Q: What does HSE06 give for the N_O–Zn_Al center in alpha-aluminium oxide (charge 0, spin 1, about C1 symmetry, nucleus: Al with 5 O at 1.84 to 1.96 Å and 1 N at 1.94 Å, 1.94 Å from the atom with the most spin)?
A: The ²⁷Al CQ is -2.51 MHz, the EFG asymmetry parameter η is 0.77, the Voronoi spin population of the atom is 0.007 electrons, the local s-channel spin population (PAW-sphere projection) is -0.003 electrons, the p-projected spin magnetization within the atom's PAW sphere is -0.001 electrons and the Nd↑ − Nd↓ in the atom's PAW sphere is 0.004 electrons.

Task: estimate the PBEsol on HSE06 geometries result for a Ta_Al center in wurtzite aluminium nitride (P6₃mc, no. 186) (charge -1, spin 3/2, about Cs symmetry, nucleus: Al with 4 N at 1.82 to 1.90 Å, 3.21 Å from the atom with the most spin, mean of 2 alike) (remark: sensitive to the k-mesh).
Answer: ²⁷Al CQ -3.31 MHz and Voronoi spin population of the atom 0.027 electrons